Al4SnO8 in C2/m, No. 12, neutral oxygen monovacancy (next to 1 Al), 26-atom supercell, referenced to the pure elements / PBE+D3(BJ) (remark: doubtful: it includes the strain energy of another functional's geometry) / ΔE_f: 4.62 eV